When initially bare Ge(100), with buckled dimers (p(2×2)), after adsorbing 12.5 Br per nm² (1.28 nm² cell) is calculated with r2SCAN+rVV10 (remark: a rebuilt layer, which a real surface needn't reach; from a provisional projection), the mean Ge–Ge back-bond ICOHP before modification (intact bonds, lifted surface Ge bonded to 2 added Br) is -4.65 eV and the average ICOHP of the intact back bonds to Ge after modification, for a lifted surface Ge atom bonded to 2 added Br is -4.64 eV.